Calculations on Cr on In's site in bixbyite In2O3 in Ia-3 (charge +2, spin 1/2, on the In site with 6 O at a mean 2.19 Å, about C2 symmetry, nucleus: In with 6 O at 2.10 to 2.47 Å, 3.46 Å from the atom with the most spin, mean of 2 alike) with HSE (remark: the isotropic part lacks core polarization) yield an isotropic hyperfine coupling constant a_iso for ¹¹⁵In of 38.3 MHz and a ¹¹⁵In dipolar hyperfine coupling T (A∥ = A_iso + 2T) of 1.10 MHz.
With DD-PBE0 on HSE06 geometries, we obtain for the H–vacancy complex (H_{i}–V_{P}) in zinc blende InP (charge +1, spin 1/2, about Cs symmetry, nucleus: In with 4 P at 2.55 to 2.56 Å, 4.23 Å from the atom with the most spin, mean of 2 alike) (remark: this charge is never the stable one; the isotropic part lacks core polarization) an isotropic hyperfine coupling constant a_iso for ¹¹⁵In of 143 MHz and a ¹¹⁵In dipolar hyperfine coupling T (A∥ = A_iso + 2T) of 7.58 MHz.
With DD-PBE0 on HSE06 geometries, we obtain for Li on Zn's site next to Mg on Zn's site in InGaZnO4 in P2/m (Ga and Zn ordered in rows, charge 0, spin 1/2, about C1 symmetry, nucleus: In with 6 O at 2.14 to 2.26 Å, 3.11 Å from the atom with the most spin) (remark: the isotropic part lacks core polarization) an isotropic hyperfine coupling constant a_iso for ¹¹⁵In of -14.9 MHz and a ¹¹⁵In dipolar hyperfine coupling T (A∥ = A_iso + 2T) of -0.53 MHz.
Calculations on the vacancy–In complex (V_{Ga}–In_{Ga}) in β-Ga2O3 in C2/m, monoclinic (charge -2, spin 1/2, on the Ga site with 4 O at a mean 1.84 Å and the Ga site with 6 O at a mean 2.00 Å, about Cs symmetry, nucleus: In with 6 O at 2.08 to 2.23 Å, part of the defect, 6.8 Å from the atom with the most spin) with DD-PBE0 on HSE06 geometries (remark: the isotropic part lacks core polarization) yield an isotropic hyperfine coupling constant a_iso for ¹¹⁵In of -0.29 MHz and a ¹¹⁵In dipolar hyperfine coupling T (A∥ = A_iso + 2T) of 0.04 MHz.